Task: estimate the vdW-DF2 result for atomic H adsorbed on Ir(111), with a quarter layer of O in fcc hollows (2×2) (coverage 0.98 per nm²) (remark: not checked against measurements).
Answer: adsorption energy (negative if bound) -2.73 eV and adsorption energy (against half a free H2 molecule) -0.28 eV

Task: estimate the ωB97M-V//PBE0-D3(BJ) result for the gas-phase reaction BiMe2(SiH3) → BiMe2 + SiH3 (remark: not checked against measurements).
Answer: bond dissociation enthalpy at 298 K 219.5 kJ/mol, Gibbs energy of reaction at 298 K and 1 bar 174 kJ/mol, Gibbs energy of reaction at 500 K and 1 bar 142 kJ/mol and Gibbs energy of reaction at 700 K and 1 bar 112 kJ/mol

Task: estimate the r2SCAN on r2SCAN+rVV10 geometries result for a C atom (bonded to 3 H and O) of intact adsorbed SiMe3(OMe) on adsorbate-free Cu (111) facet (coverage 1.14 per nm²).
Answer: Bader charge of C (ground state) 0.48 e, Bader charge of C (with the core hole, counting its charge) -0.62 e and adsorbate's gain of Bader electrons with the core hole (which overstates the charge transfer) 0.34

Task: estimate the LC-ωPBE-D3(BJ)/SMD//B3LYP-D4 with no outer waters result for the aqueous conversion of [Sn(OH)2(H2O)] (distorted trigonal pyramidal, singlet) to [Sn(OH)2(H2O)2] (seesaw, singlet) (balanced by liquid water) (remark: not checked against measurements).
Answer: standard Gibbs energy change at 25 °C 12.0 kJ/mol